First-principles data

- Sr2CaZr3N6 (C2/m): MS2 (remark: doubtful: it includes the strain energy of another functional's geometry) mixing enthalpy with respect to R-3m CaZrN2 and R-3m SrZrN2 13.68 meV/atom